perovskite SrHfO3 with 1 Hf vacancy and 2 O vacancies in 8 formula units, lowest arrangement found, stress-free, space group P1, pseudocubic axes a ≤ b ≤ c by LDA (remark: the same calculation in r2SCAN+rVV10 missed its lab check) → soft-mode frequency along b 54 cm-1, soft-mode share of the ionic permittivity along a 0.09